Formula  Symmetry  System  Functional  Result  experimental value
HfSiO4  Cmmm  -  mBJ  computed energy gap 3.64 eV  HfSiO4 (amorphous): band gap 6.0 eV
Hf₂CSi  Pmmn, orthorhombic  pressurized to 3 GPa  r²SCAN+SOC  density of states N(E) averaged over approximately EF ± 0.2 eV 0.212 states/eV per atom  -